## Hf-Pd-Au compound HfPd$_{12}$Au$_{6}$ (R-3, #148)
DFT-r2SCAN results
cell volume per atom: 15.9 Å³ per atom